| Crystal | Symmetry | Case | Method | Result |
|---|---|---|---|---|
| PdSb5 | #164 | no spin | DFT-r2SCAN | theoretical density 7.57 g cm⁻³; cohesive energy per atom 2.85 eV atom⁻¹; DOS at the Fermi level 0.50 per eV per atom |
| LiYSe2 | #8 | gap: HSE06, wavelength: 589, thickness: 500 | r2SCAN with independent particles and HSE06's gap | polarization anisotropy of the absorption onset 0.37 eV; absorption coefficient at 589 nm 0.10 per μm; photovoltaic efficiency limit for an absorber thickness of 500 nm 4.5 %; high-frequency dielectric constant ε∞ in the independent-particle approximation 6.05 |
| PbIn2S4 | #62 | - | DFT-r2SCAN | heavier-carrier mean m* 1.82 mₑ |
| I-copper tungsten sulfide | - | - | HSE06+D3 | E_f -0.40 eV atom⁻¹ |
| AuSb9 | #160 | - | DFT-r2SCAN | V/N 28.9 Å³ per atom |
| KNa3S4 | #164 | temperature: 300 | DFT-r2SCAN | r2SCAN-BTE phonon thermal conductivity at 300 K, maximised over all directions 1.81 W m⁻¹ K⁻¹; lowest directional κL at 300 K (r2SCAN, phonon BTE) 1.11 W m⁻¹ K⁻¹; r2SCAN Boltzmann-transport lattice thermal conductivity anisotropy (highest/lowest direction) at 300 K 1.63; lattice contribution to the thermal conductivity at 300 K (directional average, single isotope per element, r2SCAN + BTE) 1.58 W m⁻¹ K⁻¹; r2SCAN Boltzmann-equation mean phonon linewidth relative to frequency at 300 K 5.4 %; phonon mean free path at which the normalized cumulative κL reaches 0.5 (BTE with r2SCAN, T = 300 K) 6.6 nm |
| Ba3GeTeF5 | #164 | - | HSE06 with spin-orbit coupling | HSE06 band gap including spin–orbit coupling 0.30 eV; HSE06 topologically non-trivial gap 0.30 eV |
| Ba2TaO3N | #71 | - | a calculation of effective masses (r2SCAN on HSE06's structure, without spin-orbit coupling) | larger of mean me* and mean mh* at the r²SCAN level 0.41 mₑ |
| CsLaGeTe4 | #4 | - | r2SCAN, at 0 K, by one route | spontaneous polarization 8.2 μC/cm² |
| Bi3SBr3 | C2/m | - | DFT-HSE06 | computed Eg^dir 0.64 eV |
| Ta4C3 | #160 | - | DFT-r2SCAN | net magnetization 0.00 Bohr magnetons per atom |
| KSbTe2 | #166 | temperature: 600, carriers: holes, doping: 19 | AMSET in r2SCAN with spin-orbit coupling | Seebeck coefficient calculated with AMSET at 600 K and a hole concentration of 10¹⁹ cm⁻³ 587 μV/K |